DFT results

crystal & case & functional & remark & Zr 3d5/2 binding energy (referenced to the vacuum level of the adsorbate-free surface, calibrated to one measured line) [eV] \\
\hline
hydroxylated m-ZrO₂(1̄11) slab with 4.5 bridge-bonded OH per nm² of surface & surface Zr atom (bonded to 6 O, and to Cl of the adsorbate; 1.7 Å below the adsorbate-free surface's top heavy atom) beside reacted Cl2 (split into Cl (on Zr) and ClHO (with OH from the slab, on Zr)), coverage 0.75 per nm² & HSE06 ΔSCF on r²SCAN+rVV10 geometries & its lab check passed, but had no case like this; its calibration, in a metal, may not carry over; other products may be lower; less sure for a transition metal in a compound & 186.17 \\